Simulation summary

Rb2K5O2Br3 (space group I4/mmm) by r2SCAN+rVV10 => electron density of states mass 0.41 m_e, effective density of conduction states at 300 K 6.5e+18 per cm³, distance to the next conduction band 0.80 eV, hole mass 1.9 m_e, hole density of states mass 5.2 m_e, effective density of valence states at 300 K 3e+20 per cm³